DFT results

Task: estimate the r²SCAN disordered spins result for AlFe (space group No. 123) (transition: Néel).
Answer: mean-field estimate of T_N from the spin-disordered state 1670 K